Computed values

Formula  Case  Theory  Remark  Transition-state energy relative to that on the clean surface, both referenced to the gas phase [eV]
the reaction N2O* → NO* + N* on Mo(110) precovered with 10.7 CO per nm²  1.12 nm² cell  optB88-vdW//rev-vdW-DF2  the same calculation in rev-vdW-DF2 missed its lab check on clean surfaces' barriers; the barrier may be too high, as the path starts above the reactants' lowest state; the clean surface's value is doubtful  1.77